{"compound": "Cu4Ge4Y3", "space_group": "Immm", "system": "relaxed using the r2SCAN functional, a the shortest axis and c the longest", "method": "PBEsol + Boltzmann transport with a constant mean free path", "remark": "not checked against measurements", "relative resistivity change in a transverse magnetic field (orbital effect, averaged over three axes, B times mean free path of 100 T nm) [%]": 1.5, "relative resistivity change in a transverse magnetic field (orbital effect, averaged over three axes, B times mean free path of 1000 T nm) [%]": 39, "longitudinal orbital magnetoresistance Δρ/ρ at Bℓ = 100 T nm, averaged over three axes [%]": 0.56, "longitudinal orbital magnetoresistance Δρ/ρ at Bℓ = 1000 T nm, averaged over three axes [%]": 10}
{"compound": "the transition state of the gas-phase protolysis InCp + HCOOH → In(HCOO) + CpH", "system": "singlet path", "method": "ωB97X-D3(BJ)", "bond-breaking In···C distance [Å]": 2.86, "Mayer bond order of the breaking In–C bond": 0.64, "bond-breaking H···O distance [Å]": 1.26, "Mayer bond order of the breaking H–O bond": 0.43, "incipient In–O bond distance [Å]": 2.41, "In–O Mayer bond order (forming bond)": 0.30}